Simulation summary

[r2SCAN] monoclinic W2Pt4Ni3 in #12, +2.4% uniaxial strain along [100]: first-shell Pt bond distance (max.) = 2.814 Å, average transverse strain = -0.788 %
[r2SCAN] monoclinic Sn2HgC3N6 in #12: V/N = 17.1 Å³/atom
[vdW-DF-cx] Ba2IrRhSb2F2 in P-4m2 (remark: doubtful: it includes the strain energy of another functional's geometry): formation enthalpy = -1.86 eV atom⁻¹
[MACE-MPA-0 (machine-learned potential)] BaBiCuSe3 in Cmcm: VRH shear modulus G = 13.49 GPa, Hill-averaged Young's modulus = 36.23 GPa, Voigt-Reuss-Hill Poisson ratio ν_VRH = 0.343, longitudinal sound speed in the polycrystalline material = 2.952 km s⁻¹, transverse sound velocity v_t of the polycrystalline aggregate = 1.442 km s⁻¹, Debye temperature from elastic wave velocities = 159.6 K
[PET-OMat-S (machine-learned potential)] rhombohedral Na2AgTlF6 in #146, at 7.5 GPa: V/N = 13.6 Å³/atom
[r²SCAN+D3(BJ)] C18H8N4Se2 in C2/m: average first-shell bond length around the Se site = 1.880 Å
[LC-ωPBE] orthorhombic Sc2S3 in #70, +1.6% uniaxial strain along [001], other dimensions held: calculated band-gap energy = 6.75 eV; vs lab value: unstrained Sc2S3 (Fddd): band gap = 2.8 eV
[r²SCAN+D3(BJ)] trigonal Hf3TiSe5Te3 in #156: lattice constant a = 3.766 Å, unit-cell parameter c = 25.62 Å, mass density = 7.180 g/cm^3, mean NN distance = 2.705 Å, shortest bond length from Te to its first coordination sphere = 2.805 Å, first-shell Te bond distance (max.) = 2.845 Å